DFT results

LDA (VWN) run on Fe4Co3Ni in I4/mmm, no. 139 finished: density of states within about 0.2 eV of the Fermi level = 1.157 states/eV per atom, spin polarisation near the Fermi level = -72.52 %, largest spin moment on one atom = 2.717 μB
GGA-PBE run on BaRbFe4As4 in Cmmm, no. 65, NM calculation finished: lattice constant a = 5.490 Å, lattice constant b = 13.37 Å, lattice constant c = 5.488 Å, density = 6.148 g/cm³, mean distance to the nearest neighbour = 2.543 Å
r²SCAN run on WMo2GeSi5 in Cm, no. 8, uniaxial [010] strain of -1.2% finished: density of states within about 0.2 eV of the Fermi level = 0.075 states/eV per atom, energy relative to the unstrained cell = 2.812 meV/atom, uniaxial stress, positive in tension = -5.465 GPa
GGA-PBE run on Co2HfSi2 in I4/mmm, no. 139 finished: lattice constant a = 3.727 Å, lattice constant c = 9.607 Å, density = 8.772 g/cm³, mean distance to the nearest neighbour = 2.366 Å
GGA-PBEsol run on RbH8InN4 in P4/n, +1.5% biaxial strain in the (001) plane finished: lattice constant a = 7.705 Å, lattice constant c = 5.359 Å, density = 2.760 g/cm³, mean distance to the nearest neighbour = 1.245 Å, shortest distance from H to its first shell of neighbours = 1.028 Å, longest distance from H to its first shell of neighbours = 1.031 Å
rev-vdW-DF2 run on ZnPbS2 in P-6m2, no. 187 finished: density = 5.035 g/cm³, mean distance to the nearest neighbour = 2.479 Å, lattice constant a = 3.888 Å, lattice constant c = 16.96 Å, mean distance from the Zn site to its 3 nearest neighbours = 2.266 Å
PBE+U run on Zn2SnGeO6 in R3, no. 146 (remark: doubtful) finished: hole mass (harmonic mean over directions) = 1.784 m_e
PBE+D3(BJ) run on CuPt-ordered Ga0.5Al0.5As, uniaxial [1-100] strain of -1.5% finished: volume = 22.7 Å³ per atom